Simulation summary

Task: estimate the r²SCAN result for Mn [Im-3m].
Answer: average spin moment per Mn atom including induced moments 3.86 μB

Q: What does r²SCAN give for CaMg14VO16 [Pmmm]?
A: The average spin moment per V atom including induced moments is 2.96 μB.

Q: What does r2SCAN+U+rVV10 give for Na6MnBr6Cl2 [Fm-3m]?
A: The average spin moment per Mn atom including induced moments is 5 μB.

Task: estimate the r²SCAN result for Y2CoNiZn [Imm2] (remark: With all its spins parallel, the crystal lies 11 meV per spin above this order in r2SCAN, which is far less than in the model. So its spins don't follow the model, and none of these values can be relied on).
Answer: average spin moment per Co atom including induced moments 0.83 μB

Task: estimate the r2SCAN+U result for La5NiRe3O16 [P-1].
Answer: average spin moment per Ni atom including induced moments 2 μB

Q: What does r2SCAN+U give for ZnMnO3 [C2/m]?
A: The average spin moment per Mn atom including induced moments is 3 μB.

Task: estimate the r²SCAN result for SrAlF6 [Fm-3m].
Answer: average spin moment per F atom including induced moments 0.17 μB

Task: estimate the r2SCAN+U result for Na2CrH2F8 [C2/m].
Answer: average spin moment per Cr atom including induced moments 2 μB

Task: estimate the r²SCAN result for NiAuSe4 [P2/m].
Answer: average spin moment per Ni atom including induced moments 1 μB

Q: What does r²SCAN give for Mo2FePt [P4/mmm]?
A: The average spin moment per Fe atom including induced moments is 1.83 μB.

Q: What does r²SCAN give for ScMg4Ag [P4/mmm]?
A: The average spin moment per Sc atom including induced moments is 0.67 μB.

Task: estimate the r²SCAN result for Ca2CrN2 [C2/m].
Answer: average spin moment per Cr atom including induced moments 0.83 μB